{"formula": "HfTiS4", "sg": "P-4m2", "xc": "revPBE", "remark": "doubtful: it includes the strain energy of another functional's geometry", "formation energy from the elements [eV/atom]": -1.0}